rev-vdW-DF2//r²SCAN+rVV10 gives the reaction BuSH → SBu* + H* (by S-H scission, opening one of the surface's Si-O bonds; BuSH = butanethiol) on amorphous SiO₂ film surface with an areal OH density of 4.1/nm² (1.45 nm² surface unit cell) (remark: r2SCAN+rVV10 missed its lab check on barriers; a lower path may exist; one patch of a glass that a learned potential made; the slab has a lower form) a ΔE‡ (from the adsorbed state) of 1.49 eV and a saddle-point energy relative to the isolated reactants of 0.60 eV.
r²SCAN+rVV10 predicts that CF₄ on clean C54-TiSi₂(001) (molecular adsorbate, areal density 0.64 nm⁻²) (remark: the thin slab distorts; the surface is metastable, as it has a lower form) has an E_def,surf of 0.01 eV, an E_def(adsorbate) of 0.03 eV, an adsorbate-surface interaction energy relative to the deformed fragments of -0.35 eV, an adsorption energy contribution from nonlocal vdW correlation of -0.17 eV, a change in zero-point energy upon adsorption of 0.01 eV and a highest harmonic wavenumber of the adsorbate of 1271 cm⁻¹.
rev-vdW-DF2 gives CH₃C(CH₂)CH₃* → CH₃CCH₃* + CH₂* on Si-terminated tetragonal WSi₂(112) a dTS(C–C) of the breaking bond of 2.28 Å, an absolute value of the transition-state imaginary frequency, frozen slab of 500 cm⁻¹, a net QTAIM charge on the adsorbate in the transition state of -1.47 e and a ZPVE correction to the forward barrier height of -0.11 eV.
ωB97X-D3(BJ) predicts that the gas-phase ligand exchange SiH2Cl2 + Al(N(CH3)2)3 → SiH2ClN(CH3)2 + Al(N(CH3)2)2Cl has a Si–Cl bond distance (reacting bond, first reactant) of 2.04 Å, a Mayer bond order of the reacting Si-Cl bond in the first reactant of 1.18, an atomic charge of Si in the first reactant from Hirshfeld population analysis of 0.35 e, a length of the reacting Al–N bond in the second reactant of 1.78 Å, an Al–N Mayer bond order in the second reactant (reacting bond) of 1.11 and a q(Al) (Hirshfeld, second reactant) of 0.58 e.
DFT-r2SCAN predicts that an O atom (bonded to 1 In, 1 Ga and 1 Zn; to 1 In, 1 Ga and 2 Zn without the defect; 1.64 Å from the defect) at interstitial H (charge +1; as a hydroxyl; nearest metals Zn at 2.3 Å, Zn at 2.4 Å, Zn at 2.5 Å, In at 2.5 Å and In at 2.7 Å) in amorphous form of InGaZnO₄ (remark: not checked against measurements; a learned potential made the glass; without the cell's charged background, about 0.2 eV higher per unit of positive charge; with the core hole its sign may differ) has an O 1s BE shift (initial state only) vs. mean O BE of the defect-free film of 0.09 eV and an initial-state O 1s core-level binding energy shift relative to the same atom in the defect-free structure of 0.14 eV.
LAK predicts that hcp elemental magnesium (r2SCAN lattice parameters and atomic positions) has a ballistic conductance per unit area across the (0001) plane of 0.681 ×10¹⁵ S/m², a ballistic conductance per unit area across the (10-10) plane of 0.639 ×10¹⁵ S/m², a ballistic conductance per unit area across the (11-20) plane of 0.651 ×10¹⁵ S/m² and a ballistic conductance per unit area across the (10-11) plane of 0.667 ×10¹⁵ S/m².
DFT-r2SCAN predicts that Ni on Ti's site at the coherent twin boundary through the cations on (111) in TiN (Fm-3m) (remark: not checked against measurements; the reference site may not be converged; a lower structure may be missing) has a ΔE_seg (site adjacent to the fault plane, nearest position, negative = segregation favored) of -0.088 eV and a Δγ per 1% of sites (dilute random solution estimate) of 6.1 mJ/m².
DD-RSH-CAM gives O_C in 4H-carborundum (Wyckoff 2b site, 4-fold coordinated by Si, mean neighbour distance 1.88 Å) a zero-phonon line for hole capture in charge state +1 of 2.18 eV, a lattice relaxation energy for hole capture by the +1 charge state of 0.47 eV, a mean energy of the phonons coupled to hole capture by a centre of charge +1 of 72 meV, a lower limit of the Huang-Rhys parameter for hole capture at q = +1 of 6.6, a classical barrier for nonradiative hole capture in charge state +1 of 1.53 eV and a photoluminescence peak energy for radiative recombination of a valence-band hole with the defect in charge state +1 of 1.71 eV.